Computed values

Pd₈Ni₂Fe [C2/m, No. 12] / r²SCAN / V_zz at the Fe nucleus -1.89 ×10²¹ V/m² / (V_xx − V_yy)/V_zz at the Fe site 0.99 / V_zz at the Ni nucleus 1.86 ×10²¹ V/m² / (V_xx − V_yy)/V_zz at the Ni site 0.01 / absolute value of eQV_zz/h at the nickel nucleus 7.28 MHz / highest zero-field quadrupole resonance frequency of the Ni nuclei 3.64 MHz
V2CoPt8 [C2/m] / r²SCAN / Bader volume averaged over V sites 9.0 Å³ / Bader volume averaged over Co sites 10.2 Å³ / Bader volume averaged over Pt sites 16.6 Å³
NpCe₃Tl₃Se₈ [R-3m, No. 166] / r²SCAN+rVV10 shifted to the HSE06 gap / theoretical blueshift of the absorption onset from the bandgap 0.27 eV / photon energy at which the direct absorption coefficient reaches 10 μm⁻¹ 1.73 eV / α_dir(589 nm) 0.85 per μm / ideal solar cell efficiency η (thickness L = 0.5 μm, direct absorption) 15.1 %
WMnNi6 [P4/mmm] / r²SCAN+SOC / magnetic anisotropy energy density -0.67 MJ/m³ / magnetic anisotropy ΔE -0.38 meV per magnetic atom
AgCuHgGeSe4 [I-4] / GW (G0W0@HSE06) / theoretical lowest direct bandgap 0.58 eV
amorphous AlO₀.₆N₀.₆–4H-SiC interface / r²SCAN (remark: a learned potential made the glass) / gate dielectric density 3.007 g/cc / insulator ε_∞ 3.534
AlFeCo₂ [P4/mmm, No. 123] / r²SCAN+SOC / orbital moment per Co atom (M ∥ c) 0.045 μ_B / orbital moment per Fe atom (M ∥ c) 0.048 μ_B / m_L(Co) with spins along the a direction 0.038 μ_B / m_L(Fe) with spins along the a direction 0.045 μ_B
SnS on BiI3 / HSE06 with a spin-orbit shift / theoretical E_g(BiI₃) 2.035 eV / theoretical E_g(SnS) 2.126 eV
quadruple perovskite Fe₄Cu₃YO₁₂ [Im-3, No. 204], temp. 300 K / r²SCAN+U / frequency at 50% cumulative lattice thermal conductivity for 100 nm grains 102 cm⁻¹ / frequency at 90% cumulative lattice thermal conductivity for 100 nm grains 308 cm⁻¹
Sr₇ZrB₆O₁₈ [R-3, No. 148], Nb_Zr center, in the growth regime where the defect forms most readily / r²SCAN with HSE06 band edges / defect formation energy of the +1 charge state for E_F at the valence band edge -3.01 eV / defect formation energy of the 0 charge state for E_F at the valence band edge 0.53 eV / defect formation energy of the -1 charge state for E_F at the valence band edge 4.97 eV / defect formation energy of the -2 charge state for E_F at the valence band edge 10.24 eV
PtPd₅Zr₂ [Pbam, No. 55] / r²SCAN / V_zz at the Pt nucleus -16.4 ×10²¹ V/m² / (V_xx − V_yy)/V_zz at the Pt site 0.15
In₂Se₃ [P-3m1, No. 164] / HSE06+SOC / intrinsic carrier concentration at 300 K 5e+14 cm^-3